First-principles data

Crystal; Space group; System; Method; Computed Kane energy parameter of the lowest vertical band-to-band transition [eV]
lithium tantalum selenide Li3TaSe4; P-43m, No. 215; -; r2SCAN+rVV10; 0.00
Si2P4O3F2; P21, No. 4; gap: G0W0, wavelength: 589, thickness: 500; r2SCAN+rVV10; 2.42